Calculated properties

DFT (r2SCAN) run on c-indium sesquioxide, As_O defect, +3 charge state, As relaxes to an interstitial-like position next to the vacated site finished: on-site force constant of As (softest direction) = 13.9 eV/Å², on-site force constant of As (intermediate direction) = 19.4 eV/Å², on-site force constant of As (stiffest direction) = 22.6 eV/Å²